At the r2SCAN on r2SCAN+rVV10 geometries level, a free-standing (001) film of 6 cation layers cut from antipolar orthorhombic (Pbca) HfO2 (indexed on a 10.0 × 5.2 × 5.0 Å cell, bare, doped with 2 Gd for Hf and 1 O vacancy per 52 Å² cell, dopants in the middle layers) (remark: not checked against measurements; includes a rearrangement of a face) shows a solution energy (taking up bixbyite Gd2O3 and giving off monoclinic HfO2) of 0.408 eV per Gd and a magnitude of the change on doping in the vacuum-level step of 1.14 eV.